Calculated properties

## clean (-111)-oriented monoclinic HfO2 surface, N atom (in C4H13N2Si; bonded to 2 C and Si, and to Hf of the surface; one of 2 alike) of the adsorbed product of the step SiH(NMe2)3 → SiH(NMe2)2* + NMe2*, adsorbed at an areal density of 0.76/nm²
HSE06 ΔSCF on r2SCAN+rVV10 geometries results
remark: not checked against measurements; the product may have lower forms
N 1s CLS (ref.: N bonded to 2 C and Si in SiH(NMe2)3 gas): 1.26 eV